DFT results

| formula | system | theory | remark | Hf 4f7/2 binding energy (referenced to the vacuum level of the adsorbate-free surface, calibrated to one measured line) [eV] |
|---|---|---|---|---|
| amorphous HfO2 with 6.7 OH per nm² | surface Hf atom (bonded to 6 O, and to O of the adsorbate; 3.3 Å below the adsorbate-free surface's top heavy atom; one of 2 alike) beside intact adsorbed Ti(OMe)4, coverage 0.84 per nm² | HSE06 ΔSCF on r2SCAN+rVV10 geometries | its lab check passed, but had no case like this; one small patch, and a learned potential made the glass; its calibration, in a metal, may not carry over; a bond of the surface opens; less sure for a transition metal in a compound | 20.49 |